{"compound": "Mg7 O8 V1", "space_group": "No. 225", "system": "(210) surface", "method": "r2SCAN", "remark": "may be polar", "γ_surf [J m⁻²]": 1.84}